Computed values

Calculations on Li8SO3 (Pm-3m) with GGA-PBEsol yield an εs of 9.5.
Calculations on CuAsO2 (#5) with GGA-PBEsol yield an εs of 8.9.